First-principles data

crystal, system, functional, remark, result
beta-silicon carbide, "silicon vacancy neighboring a hydrogen interstitial defect, 3C polytype, charge -1, C3v symmetry, local vibrational mode: the 2nd highest of 2, a bend or wag of H across its bond to C, 2-fold degenerate", PBEsol at r²SCAN's lattice, -, mode frequency (harmonic) 977 1/cm
"ZB ZnO:Na (Na on 8.33% of cation sites, compensating V_O on 4.17% of O sites)", "no applied stress, one SQS realization with cell contents Zn₄₄Na₄O₄₆", HSE06 on r²SCAN+rVV10 geometries, this method missed its lab check, calculated bandgap (counting any defect levels) 2.24 eV
H₃PO₄ attack on a Ge(OH)F₂-OSiH₃ cluster representing oxidized SiGe with Ge–O bond rupture in aqueous medium, "1 M etchant, 3 more waters treated explicitly, associative channel, distinct from the lowest-lying path found", r²SCAN-D4/SMD//B3LYP-D4, this method missed its lab check, "free energy of activation ΔG_act (25 °C, max. rise from reactants or any prior minimum) 43.5 kJ/mol"
wurtzite aluminum nitride, "substitutional oxygen on the nitrogen site neighboring substitutional oxygen on the nitrogen site, charge +1, spin 1/2, about Cs symmetry, nucleus: N with 4 Al at 1.88 Å, 3.59 Å from the atom with the most spin", r²SCAN on HSE06 geometries, this charge is never the stable one; in a test radical the isotropic part was over 25% off the all-electron value, isotropic hyperfine parameter A_iso of ¹⁴N 39.8 MHz; nitrogen-14 anisotropic hyperfine parameter (A∥ − a)/2 3.19 MHz
α-cristobalite SiO₂(101) surface with a coverage of 4.9 Cl/nm², "etch step (*O)2SiCl2 + Cl2(g) → (*O)SiCl3 + *OCl (Cl2 breaking the Si-O back bond; once the site has reacted with 1 HCl), in-plane cell area of 1.63 nm²", HSE06-D3(BJ)//r²SCAN+rVV10, not checked against measurements, adsorption energy ΔE_ads of the unreacted species (more negative = more strongly bound) -0.29 eV; product energy relative to the separated reactants 1.29 eV
tantalum solute at the Σ9 (114)[11̄0] coincidence-site-lattice symmetric tilt boundary in bcc tungsten, "W substitutional site, 2.9 Å off the boundary plane, 1 solute/0.85 nm²", r²SCAN, this method missed its lab check, energy change on moving the solute from a substitutional site in bulk W to the segregation site 0.06 eV
amorphous Ga2O3, "O atom (bonded to 3 Ga; 2.81 Å from the defect) at an O vacancy holding one H (charge +1; as H on metal; the missing O was bonded to 3 Ga; nearest metals Ga at 1.9 Å, Ga at 2.2 Å, Ga at 2.6 Å, Ga at 2.7 Å and Ga at 2.9 Å)", r²SCAN, such values missed their lab check; a learned potential made the glass, ¹⁷O NMR quadrupolar coupling parameter C_Q 3.50 MHz; asymmetry parameter of the nuclear quadrupole interaction 0.10
a Ge vacancy near the interface of SiO2 on Si0.5Ge0.5(001) strained to Si, "4.9 Å into the Si0.5Ge0.5 from interface 2, at a site bonded to 2 Ge + 2 Si", HSE, one site in one model, "total spin magnetic moment (q = -3) 1 μ_B; min. Si-Ge distance across vacancy (charge state -3) 3.01 Å; Hirshfeld spin on the main spin-bearing atom, Si, q = -3 0.20 μ_B"
gas-phase WOF₄ + (CH₃)₂NNH₂ ⟶ WO(CH₃N(CH₃)NH)F₃ + HF, -, transition-state theory with Eckart tunneling on PW6B95-D3(BJ)//ωB97X-D3(BJ), "the same calculation in ωB97M-V missed its lab check on rates; overstated, as the saddle lies below the reactants", log₁₀[k_∞(100 °C)/(cm³ molec⁻¹ s⁻¹)] -13.7; log₁₀[k_∞(200 °C)/(cm³ molec⁻¹ s⁻¹)] -14.1; log₁₀[k_∞(300 °C)/(cm³ molec⁻¹ s⁻¹)] -14.3; log₁₀[k_∞(400 °C)/(cm³ molec⁻¹ s⁻¹)] -14.4
bare RuAl(110), "ordered monolayer of the carboxylic acid C13H10O2 (R-COOH → RCOO* + ½ H2, R = biphenyl-4-yl), 3.19 molecules per nm², 2 per cell", rev-vdW-DF2, this kind of calculation missed its lab check; r2SCAN+rVV10's magnetism here may be an artefact; such changes were mostly too negative, ΔWF upon coating -0.99 eV
zinc-blende gallium antimonide, "substitutional erbium on the gallium site, charge state 0, optimized geometry with off-center Er, similar to an interstitial-vacancy complex", r²SCAN, -, interatomic distance between Er and the 7th nearest of the antimony atoms neighboring it or its starting position 4.58 Å; Er–Sb stretching force constant for the 7th nearest Sb among the neighbors of Er and of its initial site 0.1 eV/Å²
non-crystalline In–Ga–Zn oxide with [In]:[Ga]:[Zn] = 1:3:6, "O atom (of a hydroxyl; neighbours Ga at 1.96 Å (which has 5 O), Zn at 2.00 Å (4 O); H at 0.976 Å; 0.98 Å from the defect) at interstitial H (charge +1; as a hydroxyl; nearest metals Ga at 2.4 Å, Zn at 2.6 Å, Zn at 2.6 Å, Ga at 2.8 Å and Zn at 3.1 Å)", r²SCAN, such values missed their lab check; a learned potential made the glass, ¹⁷O NMR quadrupolar coupling parameter C_Q -5.81 MHz; asymmetry parameter of the nuclear quadrupole interaction 0.54